Simulation summary

We ran PBEsol on monoclinic NbCrB8 [C2/m] and found that its DOS within ~0.4 eV of EF is 0.226 states/eV per atom, its GH is 219.1 GPa, its VRH-averaged elastic modulus E is 516.2 GPa, its highest Γ-point phonon frequency of the simulation cell is 932.2 cm^-1, its energy relative to the composition-weighted average of CrB4 and NbB4 in their Immm forms is 53.54 meV/atom and its ν_VRH is 0.178.
We ran PBEsol on As substituting for Sn (10-fold site) in In3Au3PdSn2 [P3m1] (1 in 8) and found that its substitution energy E_sub is 0.7 eV.
We ran DD-RSH-CAM on trigonal ZnHfN2 [P3m1] and found that its calculated widest gap in the density of states around EF is 3.594 eV and its calculated E_gap (HOMO-LUMO) is 3.594 eV.
We ran r2SCAN on monoclinic PdAu4In [C2/m] and found that its formation enthalpy is -0.2 eV atom⁻¹.
We ran r²SCAN+rVV10 on the (110) surface of Co2Cu5 [I4/mmm] (8.8 Å film) and found that its work function is 4.5 eV.
We ran LDA (VWN) on palladium on the iridium site (PdIr) in cubic IrRhZnGa [F-43m] (25% Pd-doped) and found that its DOS within ~0.4 eV of EF is 0.235 states/eV per atom.
When monoclinic Na2CN2 [C2/m] is calculated with PBEsol, the mean atomic volume is 13 Å^3/atom.
When Mn substituting for Ta (site 2 of 2) in 6R-TaSe2 [R3m] (1 in 8) is calculated with LDA, the DOS within ~0.4 eV of EF is 0.485 states/eV per atom, the spin polarisation of the electronic states near the Fermi level is -15.07 %, the total magnetic moment per cell is 1.352 μ_B and the highest spin magnetic moment among all atomic sites is 1.649 μ_B.
When a neutral Rh-on-In antisite in Ti3IrRhIn3 [P-6] (24-atom cell) is calculated with LDA+SOC, the DOS within ~0.4 eV of EF is 0.704 states/eV per atom.
When gallium on the germanium site (GaGe) (4-fold site) in tetragonal MnCo4Ge6 [I-42m] (1/18 substitution) is calculated with PBEsol+DMFT, the maximum long-time d-shell magnetic moment in the paramagnetic phase is 3.974 μ_B and the largest instantaneous d-shell moment m_inst is 4.058 μ_B.
We ran PBEsol on a neutral Li interstitial in Li2MnTeO6 [C2] (30-atom cell) and found that its total magnetic moment per cell is 8 μ_B and its highest spin magnetic moment among all atomic sites is 2.321 μ_B.
We ran r2SCAN on indium on the magnesium site (InMg) (site 2 of 4) in monoclinic ordered Mg0.5Cd0.5Se0.625Te0.375 [Pm] (1/8 substitution) (remark: doubtful) and found that its total magnetic moment per cell is 0.334 μ_B and its highest spin magnetic moment among all atomic sites is 0.079 μ_B.